Calculated properties

| formula | symmetry | method | magnetisation μ0M [T] |
|---|---|---|---|
| SrPuO₄ | C2/m | DFT (r2SCAN) | 0.29 |